Calculated properties

## ZnS in P63mc, started as P63mc (form 1)
GLLB-SC results
calculated smallest direct gap: 3.662 eV
experiment: ZnS (zincblende, F-43m): band gap 3.68 eV (300 K)

## BiSbSeTe2, sheet, +3% uniaxial strain along a shortest lattice vector, other dimensions held
HSE06@PBE results
calculated smallest direct gap: 1.331 eV

## Sn2CO6 in C2
PBE0@PBE results
calculated smallest direct gap: 4.465 eV

## magnesium antimonide (Mg₃Sb₂) in Pn-3m
GW (G0W0@PBE) results
calculated smallest direct gap: 1.010 eV

## InAl2P3 in P3m1, +2% uniaxial strain along [1-100], other dimensions held
AM05 results
calculated smallest direct gap: 1.683 eV

## barium calcium zirconium oxide BaCaZr₂O₆ in Fm-3m
HSE03 results
calculated smallest direct gap: 4.526 eV

## gallium aluminum nitride GaAlN₂ in P3m1, (11-20) plane strained biaxially by -1%
PBE+D3 results
calculated smallest direct gap: 2.838 eV

## PbSi₅C₆ in P3m1
GFN1-xTB (tight binding) results
calculated smallest direct gap: 2.531 eV